Calculated properties

amorphous-phase La2Si2O7, reaction La-O + NH3 → La-NH2 + H-O of one molecule with one La-O bond, one La–O bond, d = 2.36 Å, picked to give a low TS energy, attacked La with CN(O) = 7, leaving O with CN(La) = 3, angles to the bond 109° and 110°, before the molecule approaches by r²SCAN+rVV10 (remark: a learned potential made the glass) -> Bader charge of the attacked La 2.18 e, Bader charge of the leaving O -1.33 e